First-principles data

r²SCAN gives Sr₄Sb₂O [I4mm] a volume of 30.7 Å³ per atom.
HSE predicts that Al₄Ag [R3̄m] (uniaxial strain ε = -2% along [112̄0]) has a volume of 16.4 Å³ per atom.
SevenNet-0 (machine-learned potential) gives AlCr₂B [P6₃/mmc] (uniaxial strain ε = -0.8% along [112̄0]) a volume of 10.9 Å³ per atom.
LDA gives CsRbK2I4 [P2/m] a volume of 44.1 Å³ per atom.
LDA predicts that Ca₆SiGeO₂ [Fm3̄m] has a volume of 19.5 Å³ per atom.
GGA-PBEsol predicts that ZnCdMg₂O₄ [R3m] (uniaxial strain ε = +1% along [0001]) has a volume of 10.4 Å³ per atom.
LDA predicts that Zn₂CdSeTe₂ [I4̄m2] has a volume of 27.5 Å³ per atom.
LDA gives Sn₈PtCu [C222] a volume of 22.9 Å³ per atom.